{"formula": "InGa5Sb6", "sg": "#157", "xc": "r2SCAN", "calculated minimum direct band gap [eV]": 0.175}
{"formula": "Na2SnGeTe4", "sg": "#42", "xc": "PBEsol", "lowest optical-branch frequency at the BZ center (negative for an imaginary mode) [cm-1]": 14.33}
{"formula": "TaRuCo", "sg": "#194", "xc": "LDA", "remark": "without LO-TO splitting", "highest phonon wavenumber at q = 0 (without LO–TO splitting) [cm-1]": 279}
{"formula": "Ag2Zn2AlGaS6", "sg": "P1", "xc": "PET-MAD-S 1.6 (machine-learned potential)", "mean atomic volume [Å^3/atom]": 20.8}
{"formula": "Ca4ZnO5", "sg": "I4", "case": "+1.8% shear strain between [001] and [110]", "xc": "HISS", "calculated minimum direct band gap [eV]": 5.965, "E_strain [meV atom⁻¹]": 1.040, "shear stress τ [GPa]": 1.432}
{"formula": "Co4MnNi3B4", "sg": "#38", "xc": "PBEsol", "density of states within about 0.4 eV of the Fermi energy [states/eV per atom]": 0.812, "spin polarisation in the vicinity of the Fermi level [%]": -20.32, "largest normal-mode wavenumber at the simulation cell's Brillouin-zone center [cm-1]": 555.9, "maximum site-projected spin moment [μ_B]": 2.293, "mixing energy relative to CoNiB and CoMnB in the Fmmm structure [meV atom⁻¹]": 13.51}
{"formula": "YLuSi2O7", "sg": "C2", "xc": "r2SCAN", "calculated minimum direct band gap [eV]": 5.376}
{"formula": "MgSn5Te6", "sg": "#12", "xc": "PET-OMat-S (machine-learned potential)", "mean atomic volume [Å^3/atom]": 32.0}
{"formula": "BeCd3Te4", "sg": "#38", "xc": "SCAN+rVV10", "mean atomic volume [Å^3/atom]": 31.2}
{"formula": "ZrPtO4", "sg": "#109", "xc": "HSE06", "formation energy [eV atom⁻¹]": -1.97}
{"formula": "SnSi3", "sg": "Cm", "xc": "r2SCAN", "formation energy [eV atom⁻¹]": 0.11}
{"formula": "TaRhAu2", "sg": "#123", "xc": "TM", "density of states within about 0.2 eV of the Fermi energy [states/eV per atom]": 1.186, "average band velocity magnitude at EF [10⁵ m/s]": 2.552}
{"formula": "ZrPtPdZn", "sg": "#44", "case": "constrained to the ZrPtNiZn lattice", "xc": "PET-OMat-S (machine-learned potential)", "remark": "without LO-TO splitting", "highest phonon wavenumber at q = 0 (without LO–TO splitting) [cm-1]": 206}
{"formula": "Cd2SrBr6", "sg": "P-62m", "xc": "r2SCAN", "density [g cm⁻³]": 5.219, "avg. NN distance rNN [Å]": 2.831, "unit-cell parameter a [Å]": 7.465, "cell length c [Å]": 5.221, "mean bond length between the Cd site and its 9 nearest neighbours [Å]": 3.209}
{"formula": "rock salt titanium nitride", "case": "biaxial ε∥ = -1%, (111) plane", "xc": "r2SCAN", "lowest optical-branch frequency at the BZ center (negative for an imaginary mode) [cm-1]": 532.9}
{"formula": "Pt3CuAl2", "sg": "#123", "xc": "optB86b-vdW", "density of states within about 0.2 eV of the Fermi energy [states/eV per atom]": 0.296}